Simulation summary

According to WC, AgCuIn2 [Pmm2] (at 8 GPa) has an average DOS within approximately ±0.2 eV of the Fermi level of 0.267 states/eV per atom and an average Fermi velocity of 9.524 10⁵ m/s.